Computed values

According to DFT (r2SCAN), the (11-3) surface of Ca2CrNbO6 in P21/c has an E_surf of 1.49 J/m^2.
At the DFT (r2SCAN) level, a (110) slab of RbSc2F7 in Cmmm (remark: perhaps lowered by a distortion) shows an E_surf of 1.20 J/m^2.